DFT results

compound & symmetry & functional & energy of formation [eV/atom] \\
\hline
cubic EuZnAs & #198 & PBE+U & -0.62 \\